DFT results

- W(110)/a-Al2O3/W(110) sandwich structure, interface-1: LAK (remark: one small model of the interface; the same calculation in HSE06 failed its lab check on electron barriers) hole barrier from the Fermi level to the oxide's VBM 3.28 eV